Simulation summary

the decomposition of adsorbed Al(iPr-amd)Cl2 to adsorbed AlCl2 and adsorbed N,N'-diisopropylacetamidinate on the CoAl(110) surface terminated by both aluminum and cobalt (iPr-amd: N,N'-diisopropylacetamidinate) was studied in r²SCAN+rVV10//rev-vdW-DF2 (remark: this method puts whole depositions too far uphill; the program warned about an electronic state; the slab's lower magnetic state isn't used), where its reaction energy for separately adsorbed reactants and products equals -0.11 eV. The reaction [C2H5O]* + MoCl5 → Cl* + [C2H5O]MoCl4 at a full inhibitor layer of ethanol (bound by EtOH + OH* → C2H5O* + H2O; 5.9 per nm²), less one molecule per cell, on amorphous HfO2 with 6.7 OH per nm² (1.19 nm² cell) was studied in r²SCAN+rVV10 (remark: not checked against measurements; one patch of a glass that a learned potential made; the separated products may be too high), where its reaction energy from the separated reactants to the separated products equals -0.90 eV.